Computed values

MoCl5 + B → MoCl4 + BCl reaction with all species adsorbed on Mo(321) by RPBE//rev-vdW-DF2 (remark: the barrier may be far too high, as the path may not begin at the reactant's lowest pose; further bonds break past the saddle) => E_act vs. separately adsorbed reactants 1.02 eV
cyclo[C(C(C)(CH3))CHCHC(CH2)CHCH](ads) + O(ads) → cyclo[C(C(C)(CH3))CHCHC(CH)CHCH](ads) + OH(ads) on Ru(10-11) by r²SCAN+rVV10//rev-vdW-DF2 (remark: the same calculation in rev-vdW-DF2 missed its lab check) => E_act vs. separately adsorbed reactants 1.38 eV
CH2CH + O → C2H2 + OH reaction with all species adsorbed on Rh(111) by optB88-vdW//rev-vdW-DF2 (remark: the same calculation in rev-vdW-DF2 missed its lab check; a lower path, on which other bonds change too, may exist) => E_act vs. separately adsorbed reactants 1.21 eV
reaction Ir(acac)(CO)2* + H* → Ir(CO)2* + Hacac* on Ir(211), Hacac: acetylacetone (enol), acac: acetylacetonate by r²SCAN+rVV10//rev-vdW-DF2 (remark: the same calculation in rev-vdW-DF2 missed its lab check) => E_act vs. separately adsorbed reactants 2.19 eV